[r2SCAN] BaCu (space group R-3m): resistivity ρ at 300 K = 31.4 μΩ-cm
[PBEsol] Rh5Ge3 (space group Cmmm), on the lattice of Rh5Sn3 (remark: without LO-TO splitting): ω_max(Γ) = 210 cm-1